{"compound": "rhombohedral Al₂In₂P₃As", "space_group": "R3m, #160", "system": "in the In₂Ga₂P₃As lattice", "method": "DFT-PBEsol", "lowest optical phonon at the zone centre (negative if imaginary) [cm⁻¹]": 38.82}
{"compound": "orthorhombic SnBePAs", "space_group": "I2₁2₁2₁, #24", "method": "DFT-PBEsol", "transverse speed of sound in a polycrystal [km/s]": 3.154, "elastic Debye temperature [K]": 379.1}
{"compound": "trigonal In₆N₅As", "space_group": "P31m, #157", "method": "DFT-r2SCAN", "volume [Å³/atom]": 17.2}
{"compound": "In4P3As", "space_group": "Pmm2", "method": "DFT-PBEsol", "volume [Å³/atom]": 26.0}
{"compound": "TiPt2S3Se3", "space_group": "Cm", "system": "-2.25% biaxial strain in the (001) plane", "method": "rVV10", "energy relative to the unstrained cell [meV/atom]": 10.13, "mean in-plane stress, positive in tension [GPa]": -3.469}
{"compound": "tetragonal LuSb₂O₄Cl", "space_group": "P4/mmm, #123", "system": "(100) in-plane biaxial strain of +2.4%", "method": "DFT-r2SCAN", "remark": "without LO-TO splitting", "top optical phonon [cm-1]": 568}
{"compound": "cubic CdCuAgSc", "space_group": "F4̄3m, #216", "system": "in the ScAgCuIn lattice", "method": "DFT-HSE06", "density of states within about 0.2 eV of the Fermi level [states/eV per atom]": 0.518, "mean Fermi velocity [10⁵ m/s]": 6.207}
{"compound": "monoclinic SnNi₁₀Sb", "space_group": "C2/m, #12", "method": "LAK", "density of states within about 0.4 eV of the Fermi level [states/eV per atom]": 1.292}
{"compound": "rhombohedral BaAs₂B₂O₇", "space_group": "R32, #155", "method": "DFT-PBEsol", "elastic Debye temperature [K]": 427.8}
{"compound": "tetragonal ThCs₂Br₅I", "space_group": "I4mm, #107", "system": "+0.8% axial strain in the [100] direction", "method": "DFT-r2SCAN", "volume [Å³/atom]": 42.4}
{"compound": "trigonal Al₂CuPt₃", "space_group": "P3m1, #156", "system": "in the Ag₃CuAl₂ lattice", "method": "DFT-r2SCAN", "density of states within about 0.2 eV of the Fermi level [states/eV per atom]": 0.483}
{"compound": "monoclinic Zn₄Hg₂TeSSe₄", "space_group": "C2, #5", "system": "under +2.4% shear between [100] and [010]", "method": "DFT-PBEsol", "energy relative to the unstrained cell [meV/atom]": 1.393, "shear stress [GPa]": 0.753}
{"compound": "YZn2Al2", "space_group": "Fmmm", "method": "DFT-HSE06", "density of states within about 0.4 eV of the Fermi level [states/eV per atom]": 0.224, "highest zone-centre vibration of the computed cell [cm⁻¹]": 319.1}
{"compound": "rhombohedral AuRb₃C₄N₄", "space_group": "R3c, #161", "method": "DFT-PBEsol", "static permittivity": 6.8}
{"compound": "tetragonal W₂Mg₃N₆", "space_group": "I4/mmm, #139", "method": "DFT-HSE06", "computed band gap [eV]": 0.00}
{"compound": "CrS", "space_group": "P63/mmc", "method": "DFT-HSE06", "remark": "not the ground state", "computed band gap [eV]": 0.00}